Simulation summary

Within rev-vdW-DF2, Ta(NH2)I3 adsorbed on (10-11)-oriented ε-TaN terminated by nitrogen atoms (remark: some starts fell apart, so it may be short-lived) is found to have a shortest bond from adsorbate Ta to surface N of 2.05 Å, a shortest bond from adsorbate Ta to surface Ta of 2.59 Å, a shortest bond from adsorbate I to surface Ta of 2.85 Å, a shortest bond from adsorbate N to surface Ta of 2.35 Å, a longest Ta-I bond length within the adsorbate of 3.11 Å and a Ta-N bond length within the adsorbate of 2.16 Å.